perovskite barium zirconium sulfide, (100) slab, 10.6 Å thick layer / DFT (PBEsol) / surface energy σ: 0.61 J m⁻²
scheelite-type strontium molybdate (space group No. 88), (001) slab, 9.1 Å thick layer / DFT (PBE) / surface energy σ: 0.38 J m⁻²
MgAg (space group No. 166), (10-10) slab, 6.0 Å thick layer / EAM (force field) / surface energy σ: 0.70 J m⁻²
IrMn (space group P4/mmm), (110) surface, 3.7 Å film / DFT (PBEsol) (remark: doubtful: it includes the strain energy of another functional's geometry) / surface energy σ: 3.16 J m⁻²
ordered Si₀.₅Sn₀.₂₅Ge₀.₂₅ (space group No. 123), (110) slab, 5.4 Å thick layer / PET-OMAD-S (machine-learned potential) / surface energy σ: 0.39 J m⁻²
rock-salt lithium hydride, (110) slab, 12.6 Å thick layer / DFT (PBEsol) / surface energy σ: 0.81 J m⁻²
hexagonal close-packed sodium, (0001) slab, 15.5 Å thick layer / SevenNet-0 (machine-learned potential) / surface energy σ: 0.10 J m⁻² [measured: Na (bcc, Im-3m): mean surface energy = 0.273 J/m² (polycrystal, ultrasonic measurement)]
lithium gallium sulfide (space group No. 31), (100) slab, 13.3 Å thick layer / DFT (PBEsol) / surface energy σ: 0.39 J m⁻²
PtCu2 (space group P21/m), (010) surface, 5.4 Å film / MACE-MPA-0 (machine-learned potential) / surface energy σ: 1.65 J m⁻²
PtRu₂GaAl₂ (space group No. 65), (100) slab, 10.6 Å thick layer / PW91 (remark: doubtful: it includes the strain energy of another functional's geometry) / surface energy σ: 1.86 J m⁻²
YScInN₃ (space group No. 156), (11-20) slab, 8.4 Å thick layer / DFT (r2SCAN) / surface energy σ: 2.27 J m⁻²
IrCoSi2 (space group P21), (100) surface, 9.1 Å film / DFT (PBEsol) / surface energy σ: 2.54 J m⁻²
InAgTe2 (space group P-421m), (100) surface, 3.7 Å film / DFT (PBE) / surface energy σ: 0.18 J m⁻²
HfNbW2C3 (space group R3m), (11-20) surface, 4.7 Å film / DFT (r2SCAN) (remark: doubtful: it includes the strain energy of another functional's geometry) / surface energy σ: 3.01 J m⁻²
MoOs (space group No. 187), (11-20) slab, 9.6 Å thick layer / PET-OMAD-S (machine-learned potential) / surface energy σ: 3.12 J m⁻²
TiTaAl₄ (space group No. 38), (010) slab, 5.9 Å thick layer / DFT (PBE) / surface energy σ: 1.94 J m⁻²
WGeSi (space group No. 107), (100) slab, 9.8 Å thick layer / PET-OMAD-S (machine-learned potential) / surface energy σ: 2.44 J m⁻²
ZrPtSi (space group Pnma), (001) surface, 7.5 Å film / MACE-MPA-0+D3(BJ) (machine-learned potential) / surface energy σ: 2.80 J m⁻²
CoFe (space group Imma), (010) surface, 4.0 Å film / DFT (PBEsol) / surface energy σ: 2.63 J m⁻²
Zr2SiGe (space group P21/m), (010) surface, 5.8 Å film / DFT (r2SCAN) (remark: doubtful: it includes the strain energy of another functional's geometry) / surface energy σ: 1.69 J m⁻²
fcc elemental silver, (111) slab, 12.0 Å thick layer / EAM (force field) / surface energy σ: 0.62 J m⁻² [measured: Ag (Fm-3m): mean surface energy = 1.14 J/m² (crystal-vapor)]
NaZn₂Ga₂ (space group No. 139), (100) slab, 4.0 Å thick layer / DFT (PBEsol) (remark: doubtful: it includes the strain energy of another functional's geometry) / surface energy σ: 0.87 J m⁻²
HfO2 (space group P42/nmc), (100) surface, 5.3 Å film / DFT (PBEsol) / surface energy σ: 1.91 J m⁻²
FeCo₂ (space group No. 187), (11-20) slab, 4.9 Å thick layer / DFT (PBEsol) / surface energy σ: 2.72 J m⁻²
frohbergite (iron ditelluride), (001) slab, 3.9 Å thick layer / SevenNet-l3i5 (machine-learned potential) / surface energy σ: 0.53 J m⁻²
ordered Al₀.₇₅In₀.₂₅P₀.₅Sb₀.₅ (space group No. 8), (010) slab, 4.2 Å thick layer / DFT (PBEsol) (remark: doubtful: it includes the strain energy of another functional's geometry) / surface energy σ: 0.60 J m⁻²
Pt2CuAl6 (space group P-3m1), (10-10) surface, 3.6 Å film / DFT (PBE) / surface energy σ: 1.47 J m⁻²
ordered Ta₀.₅Nb₀.₅P (space group No. 44), (100) slab, 8.3 Å thick layer / PET-OMat-S+D3(BJ) (machine-learned potential) / surface energy σ: 3.36 J m⁻²
TaTiAl8 (space group P2/m), (110) surface, 10.2 Å film / EAM (force field) / surface energy σ: 1.11 J m⁻²
TiWC₂ (space group No. 166), (11-20) slab, 9.1 Å thick layer / PET-OMat-S (machine-learned potential) / surface energy σ: 2.60 J m⁻²
ordered Mg₀.₅Zn₀.₅O (space group No. 156), (11-20) slab, 6.5 Å thick layer / SevenNet-0+D3(BJ) (machine-learned potential) / surface energy σ: 1.44 J m⁻²
vanadium (space group No. 229), (110) slab, 12.6 Å thick layer / DFT (PBE) (remark: doubtful: it includes the strain energy of another functional's geometry) / surface energy σ: 2.46 J m⁻² [measured: V (bcc, Im-3m): mean surface energy = 2.5 J/m²]